- Cu₂MgSiSe₄(110)/HfS₂(0001) interface: r2SCAN+rVV10 with HSE06 band edges valence offset (film less substrate) 1.04 eV, conduction offset (film less substrate) 1.31 eV
- BiGaO₃(010)/rhombohedral Ga₂O₃(011̄2) interface, coincidence cell 2: r2SCAN+rVV10 with HSE06 band edges valence offset (film less substrate) 1.16 eV, conduction offset (film less substrate) -0.534 eV